DFT results

rhombohedral Pd3Co5 in R3m, #160, at 2.5 GPa by r2SCAN+rVV10 -> density of states N(E) averaged over approximately EF ± 0.2 eV 0.828 states/eV per atom, electron spin polarization in an energy window around EF -66.05 %, max. atomic spin moment ms 2.151 μ_B
cubic AlHgCoRh in F-43m, #216 by MACE-MPA-0 (machine-learned potential) -> lowest zone-center optical phonon frequency (negative if imaginary) 161.1 cm⁻¹